DFT results

When a surface Si atom (bonded to 3 Si, and to O of the adsorbate; 0.4 Å below the adsorbate-free surface's top heavy atom) beside reacted AlMe2(OiPr) (split into C4H10AlO (on Si) and CH3 (on Si)) on bare Si(100) p(2×2) surface with tilted dimers (surface concentration Γ = 0.85 nm⁻²) is calculated with r2SCAN+rVV10 (remark: other products may be lower), the shortest bond length Si-Si is 2.37 Å, the longest bond length Si-Si is 2.41 Å and the bond length Si-O (to the adsorbate) is 1.81 Å.